1. K2NiCl6 (Fm-3m, no. 225), gap: HSE06: the Bethe-Salpeter equation (on r2SCAN's bands) Eb^BSE (lowest singlet exciton) 0.597 eV, energy spacing from the lowest singlet exciton (S1) to the first nondark one 535 meV, singlet–triplet exchange splitting of the lowest exciton 294.4 meV
2. LaLuO3 (Pnma), gap: HSE06: the Bethe-Salpeter equation (on r2SCAN's bands) Eb^BSE (lowest singlet exciton) 0.645 eV, splitting between the lowest singlet and the lowest bright exciton 0.000 meV, total oscillator strength of the first bright excitonic transition 0.34 per nm³, oscillator strength f of the lowest-energy bright exciton, maximized over light polarization 1.0 per nm³, singlet–triplet exchange splitting of the lowest exciton 21.2 meV